Q: What does an optimally tuned hybrid (PBE-based) give for the magnesium beryllium tin arsenide MgBeSn₂As₄ [I4̄]?
A: The tuned amount of Fock exchange in the short range is 26.2 % and the quadratic spread of the Wannier function used to tune the functional is 3.10 Å².

Q: What does an optimally tuned hybrid (PBE-based) give for TlSnPS4 [Pna21]?
A: The tuned amount of Fock exchange in the short range is 26.4 % and the quadratic spread of the Wannier function used to tune the functional is 5.19 Å².

Q: What does an optimally tuned hybrid (PBE-based) give for the copper cadmium aluminum sulfide CuCdAlS₃ [Cm]?
A: The tuned amount of Fock exchange in the short range is 26.7 % and the quadratic spread of the Wannier function used to tune the functional is 0.68 Å².

Q: What does an optimally tuned hybrid (PBE-based) give for tristrontium aluminate [R32]?
A: The tuned amount of Fock exchange in the short range is 31.5 % and the quadratic spread of the Wannier function used to tune the functional is 1.15 Å².

Q: What does an optimally tuned hybrid (PBE-based) give for CuCd2InS4 [I-42m]?
A: The tuned amount of Fock exchange in the short range is 26.9 % and the quadratic spread of the Wannier function used to tune the functional is 0.70 Å².

Q: What does an optimally tuned hybrid (PBE-based) give for zinc orthovanadate [Cmce]?
A: The tuned amount of Fock exchange in the short range is 20.3 % and the quadratic spread of the Wannier function used to tune the functional is 1.01 Å².

Q: What does an optimally tuned hybrid (PBE-based) give for Ruddlesden-Popper barium orthostannate?
A: The tuned amount of Fock exchange in the short range is 23.2 % and the quadratic spread of the Wannier function used to tune the functional is 1.51 Å².

Q: What does an optimally tuned hybrid (PBE-based) give for Sr4CaO5 [C2/m]?
A: The tuned amount of Fock exchange in the short range is 27.3 % and the quadratic spread of the Wannier function used to tune the functional is 1.29 Å².

Q: What does an optimally tuned hybrid (PBE-based) give for BaCu₂GeSe₄ [P3₁21]?
A: The tuned amount of Fock exchange in the short range is 33.5 % and the quadratic spread of the Wannier function used to tune the functional is 2.58 Å².

Q: What does an optimally tuned hybrid (PBE-based) give for NaGaO2 [Pna21]?
A: The tuned amount of Fock exchange in the short range is 30.4 % and the quadratic spread of the Wannier function used to tune the functional is 0.98 Å².

Task: estimate the an optimally tuned hybrid (PBE-based) result for the potassium lutetium copper sulfide KLu₂CuS₄ [Cmcm].
Answer: tuned amount of Fock exchange in the short range 34.5 % and quadratic spread of the Wannier function used to tune the functional 2.16 Å²

Q: What does an optimally tuned hybrid (PBE-based) give for Ag2CuAsS4 [I-4]?
A: The tuned amount of Fock exchange in the short range is 24.3 % and the quadratic spread of the Wannier function used to tune the functional is 2.12 Å².

Q: What does an optimally tuned hybrid (PBE-based) give for the yttrium copper sulfide YCu₃S₃ [R3̄]?
A: The tuned amount of Fock exchange in the short range is 24.0 % and the quadratic spread of the Wannier function used to tune the functional is 2.85 Å².

Q: What does an optimally tuned hybrid (PBE-based) give for the magnesium mercury telluride MgHgTe₂ [R3m]?
A: The tuned amount of Fock exchange in the short range is 39.9 % and the quadratic spread of the Wannier function used to tune the functional is 2.98 Å².

Q: What does an optimally tuned hybrid (PBE-based) give for kesterite Cu₂BeSnS₄?
A: The tuned amount of Fock exchange in the short range is 24.0 % and the quadratic spread of the Wannier function used to tune the functional is 4.12 Å².

Q: What does an optimally tuned hybrid (PBE-based) give for lanthanum stannate pyrochlore?
A: The tuned amount of Fock exchange in the short range is 24.2 % and the quadratic spread of the Wannier function used to tune the functional is 1.19 Å².

Q: What does an optimally tuned hybrid (PBE-based) give for the sodium zinc fluoride Na₂Zn₃F₈ [C2/m]?
A: The tuned amount of Fock exchange in the short range is 43.8 % and the quadratic spread of the Wannier function used to tune the functional is 0.57 Å².

Task: estimate the an optimally tuned hybrid (PBE-based) result for tetragonal scheelite bismuth vanadate.
Answer: tuned amount of Fock exchange in the short range 18.0 % and quadratic spread of the Wannier function used to tune the functional 1.07 Å²

Q: What does an optimally tuned hybrid (PBE-based) give for NaInS2 [R-3m]?
A: The tuned amount of Fock exchange in the short range is 25.3 % and the quadratic spread of the Wannier function used to tune the functional is 2.46 Å².

Task: estimate the an optimally tuned hybrid (PBE-based) result for cubic pyrochlore scandium pyrogermanate.
Answer: tuned amount of Fock exchange in the short range 26.6 % and quadratic spread of the Wannier function used to tune the functional 1.00 Å²

Q: What does an optimally tuned hybrid (PBE-based) give for Ag₂HgGeTe₂Se₂ [C2]?
A: The tuned amount of Fock exchange in the short range is 27.6 % and the quadratic spread of the Wannier function used to tune the functional is 3.51 Å².

Q: What does an optimally tuned hybrid (PBE-based) give for Mg₂Te₃O₈ [C2/c]?
A: The tuned amount of Fock exchange in the short range is 25.7 % and the quadratic spread of the Wannier function used to tune the functional is 1.14 Å².

Task: estimate the an optimally tuned hybrid (PBE-based) result for the scandium tungsten nitride ScWN₃ [R3c].
Answer: tuned amount of Fock exchange in the short range 12.9 % and quadratic spread of the Wannier function used to tune the functional 1.97 Å²

Q: What does an optimally tuned hybrid (PBE-based) give for SrCu₂GeS₄ [P3₂21]?
A: The tuned amount of Fock exchange in the short range is 26.1 % and the quadratic spread of the Wannier function used to tune the functional is 0.73 Å².

Task: estimate the an optimally tuned hybrid (PBE-based) result for witherite (barium carbonate).
Answer: tuned amount of Fock exchange in the short range 34.6 % and quadratic spread of the Wannier function used to tune the functional 1.83 Å²

Q: What does an optimally tuned hybrid (PBE-based) give for M-fergusonite lutetium niobate?
A: The tuned amount of Fock exchange in the short range is 24.3 % and the quadratic spread of the Wannier function used to tune the functional is 1.09 Å².

Q: What does an optimally tuned hybrid (PBE-based) give for Ba3OSe2 [C2/c]?
A: The tuned amount of Fock exchange in the short range is 39.9 % and the quadratic spread of the Wannier function used to tune the functional is 2.85 Å².

Q: What does an optimally tuned hybrid (PBE-based) give for MgSnAsP [I2₁2₁2₁]?
A: The tuned amount of Fock exchange in the short range is 27.4 % and the quadratic spread of the Wannier function used to tune the functional is 3.06 Å².

Task: estimate the an optimally tuned hybrid (PBE-based) result for K2AuP [Cmcm].
Answer: tuned amount of Fock exchange in the short range 22.0 % and quadratic spread of the Wannier function used to tune the functional 3.47 Å²

Q: What does an optimally tuned hybrid (PBE-based) give for CaIn2Se4 [R-3m]?
A: The tuned amount of Fock exchange in the short range is 38.5 % and the quadratic spread of the Wannier function used to tune the functional is 2.33 Å².

Task: estimate the an optimally tuned hybrid (PBE-based) result for Ag₂Al₂TeS₃ [C2].
Answer: tuned amount of Fock exchange in the short range 35.1 % and quadratic spread of the Wannier function used to tune the functional 3.00 Å²

Q: What does an optimally tuned hybrid (PBE-based) give for CuPt-ordered GaAlAs2 [R3m]?
A: The tuned amount of Fock exchange in the short range is 30.8 % and the quadratic spread of the Wannier function used to tune the functional is 2.99 Å².